{"compound": "PdRb2H6", "space_group": "No. 225", "method": "HSE06", "Voigt-Reuss-Hill Poisson ratio ν_VRH": 0.281, "longitudinal sound velocity vl (polycrystalline) [km s⁻¹]": 2.833, "isotropic aggregate VS [km s⁻¹]": 1.564, "Debye temperature ΘD from the average sound velocity [K]": 199.7}